Simulation summary

Task: estimate the HSE06 result for a nitrogen–nitrogen defect pair (N_O–N_O) in anatase titanium dioxide in No. 141 (charge +1, spin 1/2, about Cs symmetry, nucleus: Ti with 4 O at 1.84 to 1.93 Å and 2 N at 1.90 to 2.23 Å, 2.23 Å from the atom with the most spin) (remark: hardly checked against measurements for such a metal; this charge is never the stable one; much of the isotropic part may be the PAW potential's error; the orbital term is left out, and may be large).
Answer: ⁴⁷Ti Fermi contact term a_iso 2.77 MHz